Crystal & Space group & Functional & Result \\
\hline
NaInGe$_2$O$_6$ pyroxene & - & r2SCAN & r.m.s. amplitude of vibration of sodium parallel to the a axis at 298 K 0.162 angstrom; root-mean-square displacement of sodium atoms along b at 298 K 0.118 angstrom; root-mean-square displacement of sodium along the c axis at 298 K 0.127 angstrom; r.m.s. amplitude of vibration of indium parallel to the a axis at 298 K 0.071 angstrom; root-mean-square displacement of indium atoms along b at 298 K 0.075 angstrom; root-mean-square displacement of indium along the c axis at 298 K 0.070 angstrom \\
V$_2$PdPt & P4/mmm, tetragonal & r2SCAN & electric field gradient (EFG) V$_{zz}$ at platinum nuclei -0.66 ×10²¹ V/m²; η of the EFG at Pt 0.00 \\
La$_8$CoRhPt$_2$ & P2/m, monoclinic & r2SCAN & electric field gradient (EFG) V$_{zz}$ at platinum nuclei -36.0 ×10²¹ V/m²; η of the EFG at Pt 0.59 \\
Sc$_2$TeS$_2$ & Immm, orthorhombic & r2SCAN+rVV10 & elastic compliance constant s$_{11}$ at T = 0 K 10.7 1/TPa; elastic compliance constant s$_{22}$ at T = 0 K 7.02 1/TPa; elastic compliance constant s$_{33}$ at T = 0 K 15.7 1/TPa; elastic compliance constant s$_{12}$ at T = 0 K -1.33 1/TPa; elastic compliance constant s$_{13}$ at T = 0 K -3.84 1/TPa; elastic compliance constant s$_{23}$ at T = 0 K -2.25 1/TPa \\